formula, space group, theory, remark, computed band gap [eV]
NaBaP3O9·3H2O, "P-1, No. 2", HSE, -, 7.2
SmCuSn, "P63/mmc, No. 194", HSE, 4f levels left out, 0.0
Nb6TeSe2, "C2/m, No. 12", r2SCAN+rVV10, -, 0.0
InTaVO6, "C2/c, No. 15", HSE, -, 2.6
Mg2Ga2Te5, "P-3m1, No. 164", HSE, -, 0.8
CaZn2Ga6, "P4/mmm, No. 123", r²SCAN, -, 0.0
CsHgRuBr6, C2, HSE, -, 1.8
LiNpSb2O8, "Cmmm, No. 65", HSE, -, 2.9